crystal & case & theory & remark & oxygen–zinc bond length [Å] & O–Sn bond length to the adsorbate [Å] \\
\hline
hydroxylated wurtzite ZnO(0001) with a bridging OH density of 5.6 × 10¹⁴ cm⁻² & surface O atom (bonded to Zn, and to Sn of the adsorbate; 0.7 Å above the adsorbate-free surface's top heavy atom) beside the adsorbed product of the step O-SnMe(NMe2)2* + H2O → O-SnMe(NMe2)(OH)* + HNMe2 (earlier: SnMe(NMe2)3 binds at O-H and loses NMe2 as HNMe2), at a coverage of 0.92/nm² & r2SCAN+rVV10 & the slab has an unscreened polarization field; the product may have lower forms & 1.90 & 1.96 \\